Calculated properties

strontium nickel niobate(0001) surface in P-3m1, outermost layer a half-occupied layer of Ni, subsurface SrO3, from the bulk band edges
functional: r2SCAN+U
VBM depth below vacuum: 4.6 eV